Calculated properties

We ran PBEsol on HSE06 geometries on a C dopant on an O site paired with a Sn dopant on a Si site (CO–SnSi) in alpha-quartz SiO2 (charge +1, spin 1/2, about C1 symmetry, nucleus: C with 2 O at 1.36 to 1.42 Å and 1 Si at 1.97 Å, part of the defect and with the most spin) (remark: this charge is never the stable one) and found that its ¹³C isotropic hyperfine parameter a_iso is 147 MHz, its ¹³C anisotropic hyperfine parameter b (A∥ = a + 2b) is 70.4 MHz and its N↑ − N↓ in the atom's Voronoi cell is 0.664 electrons. When wurtzite GaN with Si on 6.25% of the cation sites and compensating vacancies on 2.08% of the cation sites (stress-free, one quasi-random Ga44Si3N48 cell) is calculated with r2SCAN meta-GGA (remark: not checked against measurements), the piezoelectric coupling coefficient k_t^2 is 1.5 %. We ran LAK ΔSCF on r²SCAN geometries on an O atom (of a hydroxyl; neighbours Ga at 1.96 Å (which has 4 O), Zn at 2.04 Å (5 O), In at 2.52 Å (6 O); H at 0.984 Å; 0.98 Å from the defect) at interstitial H (charge +1; as a hydroxyl; nearest metals Ga at 2.4 Å, Zn at 2.5 Å, In at 2.9 Å, Zn at 2.9 Å and Zn at 3.0 Å) in amorphous InGaZnO4 of low density (5.24 g/cm³) (remark: a learned potential made the glass; includes a lasting rearrangement of the glass; without the cell's charged background, about 0.2 eV higher per unit of positive charge) and found that its O 1s chemical shift in binding energy, referenced to the average of all O sites in the defect-free film is 1.92 eV. When the gas-phase protolysis SiH3N(CH3)2 + HCOOH → SiH2(N(CH3)2)(OCHO) + H2 is calculated with transition-state theory with Eckart tunneling on CCSD(T)//ωB97X-D3(BJ) (remark: the same calculation in ωB97M-V missed its lab check on rates), the log₁₀ of the rate coefficient in cm³ molecule⁻¹ s⁻¹ at 100 °C in the high-pressure limit is -28.2, the log₁₀ of the rate coefficient in cm³ molecule⁻¹ s⁻¹ at 200 °C in the high-pressure limit is -25.5, the log₁₀ of the rate coefficient in cm³ molecule⁻¹ s⁻¹ at 300 °C in the high-pressure limit is -23.7 and the log₁₀ of the rate coefficient in cm³ molecule⁻¹ s⁻¹ at 400 °C in the high-pressure limit is -22.4. When an O atom (bonded to 4 Zn; to 5 Zn without the defect; 2.97 Å from the defect) at an O vacancy (charge 0; the missing O was bonded to 4 Zn; nearest metals Zn at 1.5 Å, Zn at 1.7 Å, Zn at 2.0 Å, Zn at 2.1 Å and Zn at 2.8 Å) in amorphous Ga-Zn-O with Ga:Zn = 1:5 is calculated with LAK on r²SCAN geometries (remark: such values missed their lab check; a learned potential made the glass), the ¹⁷O quadrupole coupling C_Q (eQV_zz/h) is -2.29 MHz. When a vacuum-separated HfO2 (100) slab containing 8 cation planes and constructed from the tetragonal structure (space group P42/nmc) (indexed with a = 3.6 Å, b = 3.6 Å, c = 5.2 Å, 3 × (O → 2 F) per 37 Å² surface cell on each side) is calculated with PBEsol on r²SCAN+rVV10 geometries (remark: not checked against measurements; it may have no barrier to the lower form; rough, as the bare film leaves this phase; only metastable), the reaction energy ΔE_r of the pristine film with HF, releasing H2O, per O replaced by 2 F (negative if favourable) is -1.500 eV. When the etch step F(g) → F (on the site's own Si), with the surface's Ge-Si (the named bond) parted (the first reaction of F• near the Si-Ge dimer bond of (*Ge)2(*GeF)SiF) on Si0.5Ge0.5(100)(2×1) with one F per dimer atom (initial first coordination shell of one Si: F at 1.59 Å and Ge at 2.38, 2.39, 2.46 Å, in-plane cell area 1.22 nm²) is calculated with RPBE//r²SCAN+rVV10 (remark: r2SCAN+rVV10 missed its lab check on barriers; a barrierless path may exist; a lower path may exist; another bond may react more easily; its electronic state is in doubt; one random arrangement of the alloy; semilocal DFT tends to lower or remove radicals' barriers; the etchant has already bound at the start; the saddle covers only part of the step; the saddle may be that of another motion), the transition-state energy relative to the final state, E_TS − E_FS is 1.49 eV. When a Ga atom (neighbours O at 1.87, 1.95, 1.97, 1.97, 2.11 and 2.29 Å; nearest metal Ga at 2.89 Å; 4.45 Å from the defect) at an O vacancy (charge +1; the missing O was bonded to 1 In and 1 Ga; nearest metals Ga at 1.9 Å, In at 1.9 Å, Ga at 2.7 Å, Zn at 3.0 Å and Ga at 3.6 Å) in a-In–Ga–Zn–O with cation ratio In:Ga:Zn = 1:4:1 is calculated with r2SCAN meta-GGA (remark: a learned potential made the glass; this form is never the stable one in HSE06), the N_s↑ − N_s↓ in the atom's PAW sphere is 0.002 electrons, the l = 1 projected spin population in the atom's PAW augmentation sphere is 0.002 electrons and the d-orbital spin population in the atom's PAW sphere is 0.001 electrons. We ran RPBE on rescaled r²SCAN geometries on an O interstitial (O_i) in cubic Mo [Im-3m] (H2O and H2 partial pressures of 1 bar each, compound formation neglected) (remark: the same calculation in r2SCAN missed its lab check on heats of solution) and found that its log₁₀ solubility of O (O/host atomic ratio) at 100 °C is -34.2, its log₁₀ solubility of O (O/host atomic ratio) at 400 °C is -19.2 and its log₁₀ solubility of O (O/host atomic ratio) at 800 °C is -12.1. We ran PBEsol + Boltzmann transport with a constant mean free path on orthorhombic NiPd2Te2 [Ibam] (r2SCAN-relaxed structure, c < a < b) (remark: not checked against measurements) and found that its transverse ordinary magnetoresistance Δρ/ρ_0 (three-axis mean, B × mean free path = 100 T·nm) is 4.4 %, its transverse ordinary magnetoresistance Δρ/ρ_0 (three-axis mean, B × mean free path = 1000 T·nm) is 77 %, its orbital Δρ/ρ (B ∥ I, three-axis average, Bℓ = 100 T nm) is 1.8 % and its orbital Δρ/ρ (B ∥ I, three-axis average, Bℓ = 1000 T nm) is 28 %. When rs-Al0.67Sc0.33N with 16.7 cation% Ga (0 GPa, Al24Sc16Ga8N48 quasirandom supercell, single configuration) is calculated with HSE06 on r²SCAN+rVV10 geometries (remark: this method missed its lab check), the computed energy band gap (counting any defect levels) is 2.68 eV. We ran RPBE on hexagonal Ru [P6_3/mmc] (strained along the (0001) plane normal, no lateral cell relaxation) (remark: not checked against measurements; in r2SCAN an instability sets in before the peak) and found that its ideal strength under uniaxial strain (first maximum of the true stress) is 50.1 GPa and its engineering strain at the peak of the tensile stress–strain curve is 18 %. We ran ωB97M-V//ωB97X-D3(BJ) on gaseous CF3O (name: trifluoromethoxy radical) (remark: DFT may falsely share the charge between the ion's pieces) and found that its change in the cation's energy on relaxing from the neutral's geometry (the cation is much stretched) is -0.92 eV. We ran rev-vdW-DF2 on adsorbed SiH2I2 on the Si-terminated (011) facet of IrSi (axes chosen so that b < a < c) (remark: some starts fell apart, so it may be short-lived) and found that its d_min(I–Si), adsorbate I to surface Si is 3.06 Å, its r_max(I–Si), adsorbate-internal bonds is 2.49 Å and its r_max(Si–H), adsorbate-internal bonds is 1.53 Å. When a Ga atom (bonded to 4 O at 1.84 to 1.90 Å; 2.0 Å into the amorphous InGaZnO4 from the interface) in a stack of amorphous InGaZnO4 with an amorphous SiO2 overlayer is calculated with HSE06 hybrid DFT (remark: one small model of the interface), the ground-state IAO charge of Ga is 1.05 e. When the reaction Fe* + 2 Cl* → Fe vacancy + FeCl2(g) at a top Fe atom (originally bonded to 5 Cl) on FeCl2(10-14) (1.50 nm² supercell) is calculated with r²SCAN+rVV10 (remark: not checked against measurements; includes a rearrangement of the surface; the vacancy's form may be peculiar to r2SCAN+rVV10), the E_des(etch product) is 2.41 eV. We ran r²SCAN with HSE06 band edges on a W dopant on an Al site (WAl) in monoclinic GaAl7N8 [Cm] (ordered compound, not a random alloy, Wyckoff site 4b, 4 × N at d_avg = 1.89 Å) (remark: such peaks were too low in GaN) and found that its peak emission energy E_em for electron capture at charge +2 (if radiative) is 2.24 eV. When the etch step Cl2(g) → Cl (on the site's neighbour Si) + Cl (on the site's own Si), with the surface's Si-Si (the named bond) parted (the first reaction of Cl2 near the Si-Si dimer bond of (*O)(*Si)(*SiCl)SiCl; O inserted in one of its back bonds) on Cl/Si(100)-(2×1) with Cl-Si-Si-Cl dimers (cell area 1.18 nm²) is calculated with rev-vdW-DF2//r²SCAN+rVV10 (remark: not checked against measurements), the binding energy of the reactant to the surface (negative if bound) is -0.21 eV and the reaction energy from separated reactants to product is -2.20 eV. When a parallel bilayer of PtSe2 on ZrS2 in AbC BcA stacking (sites lettered from the bottom, anions in capitals, strained to a common lattice) is calculated with rev-vdW-DF2 (remark: not checked against measurements; sensitive to the choice of valence shells), the E − E(AbC AbC) is 25.32 meV per unit cell and the interlayer gap Δz between the interfacial atomic planes is 3.046 Å. We ran r²SCAN+rVV10 on the etch step (*N)SiF3 + HCl(g) → *NH + SiClF3(g) (HCl breaking the last Si-N back bond; once the site has reacted with 2 HF) on amorphous Si3N4 with surface concentrations [F] = 4.3 nm⁻² and [NH] = 4.3 nm⁻² (reaction site: Si, initial bonds to F: 1.57, 1.57 and 1.58 Å, to N: 1.68 Å, bond broken: 1.68 Å, cell area: 1.16 nm²) (remark: one patch of a glass that a learned potential made; one site of one small amorphous model; the reference surface relaxed to a lower form; the surface is metastable, as it has a lower form) and found that its highest occupied level of the slab relative to the vacuum level before reaction is -6.39 eV and its energy of the lowest unoccupied state of the initial slab, referenced to vacuum is -2.17 eV. When the removal of one surface atom as Cu(g) on Cu(111) surface carrying 1.5 adsorbed nitrogen atoms per nm², with no termination before adsorption (0.66 nm² supercell) is calculated with r²SCAN+rVV10 (remark: not checked against measurements; an upper bound), the energy cost of removal at the easiest site found, with any ligands abstracted from the surface is 4.91 eV. We ran HSE06 hybrid DFT on a Si dopant on an Al site paired with a H interstitial (Si_Al–H_i) in alpha-Al2O3 (charge -1, spin 1/2, about C3 symmetry, nucleus: O with 1 Si at 1.80 Å and 3 Al at 1.87 to 1.96 Å, 1.8 Å from the atom with the most spin, mean of 3 alike) and found that its isotropic hyperfine parameter a for ¹⁷O is -99.2 MHz, its ¹⁷O dipolar hyperfine coupling T (A∥ = a_iso + 2T) is -10.8 MHz, its ¹⁷O NQCC is 2.61 MHz, its quadrupole asymmetry parameter is 0.23, its N↑ − N↓ in the atom's Voronoi cell is 0.070 electrons and its N_s↑ − N_s↓ in the atom's PAW sphere is 0.011 electrons. When the gas-phase reaction Zn(NEtMe)2 → Zn(NHMe)(NEtMe) + C2H4 is calculated with PBE0-D3(BJ) (remark: not checked against measurements), the enthalpy of activation, ΔH‡, at T = 298 K for one step is 257.0 kJ mol⁻¹ and the ΔS‡ (298 K, 1 bar), one step is 3 J/(mol K).